crystal; space group; system; functional; remark; highest Γ-point phonon frequency [1/cm]
KAlTe2; P42/m; -; SevenNet-l3i5+D3(BJ) (machine-learned potential); without LO-TO splitting; 316
CaMgSc8Cd2Zn4; P2/m; -; MACE-MPA-0 (machine-learned potential); without LO-TO splitting; 248
C10H10Br4; P21/c; at 6 GPa; rVV10; without LO-TO splitting; 3141
CoCu7; Fm-3m; -; HSE06 hybrid DFT; "not the ground state; doubtful; without LO-TO splitting"; 247
Hg6S3SeTe2; Cm; -; PET-MAD-S 1.6 (machine-learned potential); without LO-TO splitting; 257
In4Hf2SiO12; P1; -; PET-MAD-S 1.6 (machine-learned potential); without LO-TO splitting; 805
Sc2RuNi; Fm-3m; -; PET-OMat-S (machine-learned potential); without LO-TO splitting; 260
V3Cr2; R-3m; -; SevenNet-l3i5 (machine-learned potential); without LO-TO splitting; 270
Ru4Co5; I4/mmm; -; DFT (PBEsol); without LO-TO splitting; 269
C4H5BrN2O; P-1; at 3 GPa; r²SCAN+D3(BJ); without LO-TO splitting; 3637
Y3Ru2Al; P4/mmm; -; PET-OMat-S (machine-learned potential); without LO-TO splitting; 228
NbRuIr2; P4/mmm; -; DFT (PBEsol); without LO-TO splitting; 190